DFT results

When a near-interface Si dangling bond backed by three Si, HfSiO₄ on Si(001) (0.5 Å into the Si from interface 2, the lower (001) face of Si against HfSiO4, total charge +1, reaction: Si-H + H on an anion → bare Si + H2) is calculated with HISS (remark: one path at one site in one model; the H2 is bound to the site; the same calculation in HSE06 missed its lab check), the TS energy vs. isolated DB⁰ + H₂(g) + h⁺ at the Si VBM is -0.28 eV and the FS energy vs. bare neutral DB, H₂(g) and a hole at the Si VB edge is -0.37 eV.

When threefold-coordinated Si atom bonded to two N and one O, close to the Si₄O₅N₂/Si(001) interface (1.9 Å into the amorphous Si4O5N2 from interface 1, total charge +1, reaction: Si-H + H on an anion → bare Si + H2) is calculated with DFT-r2SCAN (remark: one path at one site in one model; the bonds that change differ from those named; not checked against measurements), the TS energy vs. isolated DB⁰ + H₂(g) + h⁺ at the Si VBM is 0.20 eV and the FS energy vs. bare neutral DB, H₂(g) and a hole at the Si VB edge is -0.77 eV.

When a Si dangling bond (backed by three O) near the interface of SiO2 on Si(001) (model 2) (2.6 Å into the amorphous SiO2 from interface 1, total charge +1, reaction: Si-H + H on an anion → bare Si + H2) is calculated with DFT-r2SCAN (remark: one path at one site in one model; the same calculation in HSE06 missed its lab check), the TS energy vs. isolated DB⁰ + H₂(g) + h⁺ at the Si VBM is 0.39 eV and the FS energy vs. bare neutral DB, H₂(g) and a hole at the Si VB edge is 0.16 eV.